First-principles data

1. O6Pb2SnZr in No. 160, under 5 GPa: DFT (LDA) change in volume -3.125 %
2. BiNi2O6Sb in No. 146: DFT-r2SCAN net magnetic moment 0.0 μB/atom
3. GeN4Si2 in No. 9, under biaxial strain of -2% in the (001) plane: DFT-PBEsol lattice constant a 6.430 Å, lattice constant b 9.172 Å, lattice constant c 5.715 Å, density 4.397 g/cm³, mean distance to the nearest neighbour 1.744 Å, shortest distance from Ge to its first shell of neighbours 1.816 Å
4. NbRu4Ta2Ti in No. 65: DFT-PBE volume 16 Å³/atom
5. HfNb3Si3Ge in Pm, -0.5% uniaxial strain along [010]: PET-MAD-S 1.6 (machine-learned potential) volume 16 Å³/atom
6. PbS (lead sulfide) in No. 225, at the lattice parameters of PbSe: PW91 calculated smallest direct gap 0.773 eV; vs observed: unstrained PbS (rocksalt, Fm-3m): smallest direct gap 0.41 eV (300 K, direct)
7. YSc2InN4 in I-4m2, +1.5% biaxial strain in the (001) plane: DFT-r2SCAN (remark: doubtful) mean electronic relative permittivity 8.902, long-wavelength refractive index (mean over directions) 2.983
8. MgO (magnesium oxide) in No. 225: DFT-r2SCAN hole mass (harmonic mean over directions) 0.884 m_e
9. CuMg14MnO16 in No. 123: DFT-PBEsol density of states within about 0.4 eV of the Fermi level 0.092 states/eV per atom, spin polarisation near the Fermi level 81.79 %, largest spin moment on one atom 4.048 μB
10. full-Heusler AlFe2Ta in No. 225: DFT-r2SCAN lowest optical phonon at the zone centre (negative if imaginary) 222.8 cm⁻¹
11. C2GeSi in No. 115: DFT (LDA) (remark: without LO-TO splitting) highest zone-center phonon frequency 799 cm-1
12. zinc-blende hafnium carbide in No. 216: DFT-PBEsol (remark: doubtful) volume 16 Å³/atom